an O vacancy with added H near the interface of amorphous Al2O3 on β-Ga2O3(-201), 1.1 Å into the amorphous Al2O3 from interface 1 | TASK (remark: one site in one model; shallow levels aren't counted; the passivant doesn't stay bonded at the defect; a nearby site is lower; a lower state of another sort isn't counted) | stable charge with the Fermi level at the VBM of β-Ga2O3 3 e | stable charge with the Fermi level at the CBM of β-Ga2O3 1 e